DFT results

Q: What does r²SCAN ΔSCF on r²SCAN+rVV10 geometries give for a Cl atom (bonded to Ga; accepting 2 H bonds from O) of intact adsorbed GaMe2Cl on α-cristobalite SiO2(101) surface with 4.9 single silanol groups per nm² (coverage 0.61 × 10¹⁴ cm⁻²) (remark: not checked against measurements)?
A: The core-level Cl 2p3/2 binding-energy shift (relative to Cl bonded to Ga in gaseous GaMe2Cl) is -0.55 eV, the initial-state part of the Cl 2p3/2 shift (relative to Cl bonded to Ga in gaseous GaMe2Cl) is 0.22 eV and the final-state (screening) part of the Cl 2p3/2 shift (relative to Cl bonded to Ga in gaseous GaMe2Cl) is -0.77 eV.